First-principles data

| crystal | symmetry | method | mean density of states in a window of roughly ±0.2 eV centred on E_F [states/eV per atom] |
|---|---|---|---|
| tetragonal Ag2CuSn | I4/mmm | r2SCAN meta-GGA | 0.262 |